Computed values

We ran r²SCAN on r²SCAN+rVV10 geometries on a surface Ta atom (bonded to 5 N, and to S of the adsorbate; 0.5 Å below the adsorbate-free surface's top heavy atom) beside reacted SOCl2 (split into OS (on Ta) and 2 × Cl (on Ta)) on structurally distorted (100)-oriented cubic TaN with a bare surface (adsorption density 0.65 nm⁻²) (remark: the thin slab distorts; the surface is metastable, as it has a lower form; other products may be lower) and found that its Bader effective charge of tantalum in the ground state is 1.88 e and its q_Bader(Ta) with the core hole (hole charge included) is 1.37 e.
We ran r²SCAN on interstitially incorporated Ta in amorphous Al2O3 (0 charge state, average over supercells) (remark: a learned potential made the glass) and found that its QTAIM charge of Ta at the start of migration is 0.73 e, its initial-state total magnetic moment for migration is 1 Bohr magnetons, its Ta nearest-neighbor distance before migration is 1.95 angstrom and its distortion energy of the amorphous matrix in the initial state of migration is 10.55 eV.